Computed values

Compound & System & Theory & Remark & Result \\
\hline
ZnSnO3 (amorphous) & reaction Zn-O + NH3 → Zn-NH2 + H-O of one molecule with one Zn-O bond, at one 1.96 Å bond picked for a low product, with the attacked Zn bonded to 4 O, and the leaving O to 3 Zn and 1 Sn at angles of 98°, 109° and 148° to the bond, with the molecule beside it, before it reacts & r2SCAN+rVV10 & a learned potential made the glass; other bonds change too & internuclear distance r between the attacked zinc and the leaving oxygen 1.85 Å; distance between the attacked Zn and the N of the molecule 3.30 Å; distance between the N of the molecule and the transferred H 1.03 Å; distance d(O–H) between the leaving and transferred atoms 3.83 Å \\
InGaZnO4 (amorphous) & reaction Zn-O + CH3OH → Zn-OCH3 + H-O of one molecule with one Zn-O bond, at one 1.97 Å bond picked for a low transition state, with the attacked Zn bonded to 4 O, and the leaving O to 2 Zn and 2 In at angles of 84°, 113° and 166° to the bond, in the product & r2SCAN+rVV10 & a learned potential made the glass; other bonds change too & internuclear distance r between the attacked zinc and the leaving oxygen 2.53 Å; distance between the attacked Zn and the O of the molecule 2.04 Å; distance between the O of the molecule and the transferred H 1.72 Å; distance d(O–H) between the leaving and transferred atoms 0.99 Å \\